Within r2SCAN, a (110) twin grain boundary in MnP-type NiSi decorated with interstitial C atoms (number of solute atoms per unit GB area = 1.47 nm⁻²) (remark: not checked against measurements) is found to have a minimum E_seg with respect to an equivalent bulk NiSi site (negative if bound) of -0.75 eV.